Task: estimate the optB88-vdW on rev-vdW-DF2 geometries result for an ordered monolayer of the sulfonic acid C8H18O3S (R-SO3H → RSO3* + ½ H2, R = octyl) on pristine Pt(111) (molecular coverage 3.75 nm⁻², 1 per periodic cell) (remark: not checked against measurements; noisy by about 0.05 eV).
Answer: work function Φ of the uncoated substrate 6.00 eV

Q: What does r²SCAN+rVV10 on rev-vdW-DF2 geometries give for an ordered monolayer of the phosphonic acid C6H7O3P (R-PO(OH)2 → RPO3H* + ½ H2, R = phenyl) on pristine Cu(110) (molecular coverage 3.72 nm⁻², 1 per periodic cell) (remark: not checked against measurements)?
A: The work function Φ of the uncoated substrate is 4.55 eV.

Q: What does rev-vdW-DF2 give for an ordered monolayer of the thiol C6H6S (R-SH → RS* + ½ H2, R = phenyl) on bare θ-TaN(0001), ending in Ta (3.36 molecules per nm², 1 per cell) (remark: not checked against measurements)?
A: The work function Φ of the uncoated substrate is 5.27 eV.

Task: estimate the optB88-vdW on rev-vdW-DF2 geometries result for an ordered monolayer of the phosphonic acid C8H19O3P (R-PO(OH)2 → RPO3H* + ½ H2, R = octyl) on pristine Pd(111) (molecular coverage 4.36 nm⁻², 2 per periodic cell) (remark: not checked against measurements; r2SCAN+rVV10's magnetism here may be an artefact; noisy by about 0.05 eV).
Answer: work function Φ of the uncoated substrate 5.58 eV

Task: estimate the optB88-vdW on rev-vdW-DF2 geometries result for an ordered monolayer of the thiol C11H24S (R-SH → RS* + ½ H2, R = undecyl) on bare Ni(111) (5.5 molecules per nm², 2 per cell) (remark: not checked against measurements; noisy by about 0.05 eV).
Answer: work function Φ of the uncoated substrate 5.39 eV

Q: What does optB88-vdW on rev-vdW-DF2 geometries give for an ordered monolayer of the phosphonic acid C7H9O3P (R-PO(OH)2 → RPO3H* + ½ H2, R = benzyl) on pristine Rh(111) (molecular coverage 3.22 nm⁻², 1 per periodic cell) (remark: not checked against measurements; noisy by about 0.05 eV)?
A: The work function Φ of the uncoated substrate is 5.46 eV.

Q: What does optB88-vdW on rev-vdW-DF2 geometries give for an ordered monolayer of the carboxylic acid C3H6O2 (R-COOH → RCOO* + ½ H2, R = ethyl) on bare Al(111) (4.84 molecules per nm², 1 per cell) (remark: not checked against measurements; noisy by about 0.05 eV)?
A: The work function Φ of the uncoated substrate is 4.26 eV.

Task: estimate the rev-vdW-DF2 result for an ordered monolayer of the thiol C12H26S (R-SH → RS* + ½ H2, R = dodecyl) on bare (001) face of tetragonal W2N adopting the β-Mo2N structure (molecular coverage 5.46 nm⁻², 1 per periodic cell) (remark: not checked against measurements).
Answer: work function Φ of the uncoated substrate 4.23 eV

Q: What does optB88-vdW on rev-vdW-DF2 geometries give for an ordered monolayer of the phosphonic acid C11H25O3P (R-PO(OH)2 → RPO3H* + ½ H2, R = undecyl) on uncoated RuAl(110) substrate (molecular coverage 3.19 nm⁻², 2 per periodic cell) (remark: not checked against measurements; r2SCAN+rVV10's magnetism here may be an artefact; noisy by about 0.05 eV)?
A: The work function Φ of the uncoated substrate is 4.92 eV.

Task: estimate the rev-vdW-DF2 result for an ordered monolayer of the carboxylic acid C5H10O2 (R-COOH → RCOO* + H*, R = butyl, H* on a surface anion) on bare RuO2(110) (3.4 molecules per nm², 2 per cell) (remark: not checked against measurements; r2SCAN+rVV10's magnetism here may be an artefact).
Answer: work function Φ of the uncoated substrate 5.68 eV

Q: What does optB88-vdW on rev-vdW-DF2 geometries give for an ordered monolayer of C6H6O (R-OH → RO* + ½ H2, R = phenyl) on bare NiAl(110) (4.33 molecules per nm², 2 per cell) (remark: not checked against measurements; noisy by about 0.05 eV)?
A: The work function Φ of the uncoated substrate is 4.88 eV.

Task: estimate the BEEF-vdW on rev-vdW-DF2 geometries result for an ordered monolayer of the amine C10H6F17N (R-NH2 → RNH2*, R = 1H,1H,2H,2H-perfluorodecyl) on bare Ti(0001) (3.37 molecules per nm², 1 per cell) (remark: not checked against measurements; r2SCAN+rVV10's magnetism here may be an artefact).
Answer: work function Φ of the uncoated substrate 4.53 eV

Q: What does optB88-vdW on rev-vdW-DF2 geometries give for an ordered monolayer of the alkyne C14H26 (R-C≡CH → RCC* + ½ H2, R = dodecyl) on bare Ag(111) (3.97 molecules per nm², 2 per cell) (remark: not checked against measurements; noisy by about 0.05 eV)?
A: The work function Φ of the uncoated substrate is 4.81 eV.

Task: estimate the optB88-vdW on rev-vdW-DF2 geometries result for an ordered monolayer of the thiol C18H38S (R-SH → RS* + ½ H2, R = octadecyl) on pristine Co(0001) (molecular coverage 4.76 nm⁻², 1 per periodic cell) (remark: not checked against measurements; noisy by about 0.05 eV).
Answer: work function Φ of the uncoated substrate 5.24 eV

Q: What does rev-vdW-DF2 give for an ordered monolayer of the phosphonic acid C18H39O3P (R-PO(OH)2 → RPO3H* + ½ H2, R = octadecyl) on pristine Ir(111) (molecular coverage 3.93 nm⁻², 1 per periodic cell) (remark: not checked against measurements)?
A: The work function Φ of the uncoated substrate is 5.78 eV.

Task: estimate the optB88-vdW on rev-vdW-DF2 geometries result for an ordered monolayer of the sulfonic acid C8H18O3S (R-SO3H → RSO3* + ½ H2, R = octyl) on pristine Ta(110) (molecular coverage 4.35 nm⁻², 1 per periodic cell) (remark: not checked against measurements; noisy by about 0.05 eV).
Answer: work function Φ of the uncoated substrate 4.99 eV